DFT results

| crystal | space group | method | remark | result |
|---|---|---|---|---|
| Ca8Au2In | C2/m | r2SCAN | elastically unstable | mass density 3.87 g/cm3 |
| LaZr₂Co₉ | No. 166 | r2SCAN | - | V/N 14.2 Å3/atom |
| Eu₂Pt₃Si₅ | No. 72 | r2SCAN | - | Eu 5d electron count per atom (filled states) 2.1; europium 5d band centre (filled states only, Fermi level at zero) -3.64 eV; Eu 4f electron count per atom (filled states) 6.7; europium 4f band centre (filled states only, Fermi level at zero) -0.39 eV; Pt 5d electron count per atom (filled states) 8.9; platinum 5d band centre (filled states only, Fermi level at zero) -4.51 eV |
| pyrochlore Ca₂Ta₂O₇ | - | r2SCAN | - | K0 164 GPa |